First-principles data

r2SCAN gives MnSc$_2$Se$_4$ (C2/m) a 3d-projected electron count per Mn site in the occupied bands of 5.3, a Mn 3d-band center vs. VBM (occupied states) of -3.10 eV, a 3d-projected electron count per Sc site in the occupied bands of 1.6, a 4p-projected electron count per Se site in the occupied bands of 4.8 and a Se 4p-band center vs. VBM (occupied states) of -2.58 eV.
r2SCAN gives Ca$_8$In$_2$Bi (Immm) a 6p-projected electron count per Bi site in the occupied bands of 4.8 and a centre of gravity of the occupied Bi 6p states with respect to the Fermi energy of -3.06 eV.